Computed values

compound	space group	system	functional	result
Mg<sub>2</sub>HgS<sub>3</sub>	Fdd2, orthorhombic	-	LDA	density 4.22 g/cm³; energy above competing phases 60 meV/atom
D03 LaMg<sub>3</sub>	-	treated as non-magnetic	r²SCAN+rVV10	density 3.36 g/cm³; cohesive energy 2.57 eV/atom; states at Fermi level 0.468 per eV per atom
LuMoO4	C2/c	-	r²SCAN+rVV10	density 7.98 g/cm³; energy above competing phases 11 meV/atom; cohesive energy 6.61 eV/atom
Be16SnGe15As32	P-4	-	r²SCANh	density 4.91 g/cm³; energy above competing phases 2 meV/atom